Calculated properties

* La2Pt6Al (P-3m1): r2SCAN theoretical band gap 0.00 eV
* As$_{6}$Ba$_{5}$Ga$_{2}$ (Pbam): HSE06 theoretical band gap 0.34 eV
* Cl$_{4}$HgPb (C2/c): r2SCAN+rVV10 theoretical band gap 3.06 eV
* ordered Rb$_{2}$Ge$_{0.5}$Si$_{0.5}$O$_{3}$ (Cm): HSE06 theoretical band gap 5.13 eV
* LuBiSe3 (R3m): HSE06 theoretical band gap 1.55 eV
* Ba5Sb8S17 (C2/c): HSE06 theoretical band gap 2.35 eV
* Ge$_{2}$NiY$_{2}$ (C2/m): HSE06 theoretical band gap 0.00 eV
* BaMg$_{2}$Zn (Cmcm): r2SCAN theoretical band gap 0.00 eV
* Ga$_{9}$Pt$_{2}$Tm$_{3}$ (Immm): r2SCAN (remark: 4f levels left out) theoretical band gap 0.00 eV
* As$_{4}$Ni$_{7}$Y$_{3}$ (C2/m): r2SCAN theoretical band gap 0.00 eV
* Ag3PoF7 (Cm): HSE06 theoretical band gap 3.95 eV
* NdCeO2Cl2 (P4mm): HSE06 (remark: 4f levels left out) theoretical band gap 3.44 eV
* Rh6PtZn (C2/m): r2SCAN theoretical band gap 0.00 eV
* Na3TlRh2O6 (C2/m): HSE06 theoretical band gap 2.70 eV
* CCeCo$_{2}$EuGe$_{2}$ (Cm): r2SCAN theoretical band gap 0.00 eV
* F$_{7}$KNa$_{2}$Zn$_{2}$ (I4/mmm): HSE06 theoretical band gap 6.44 eV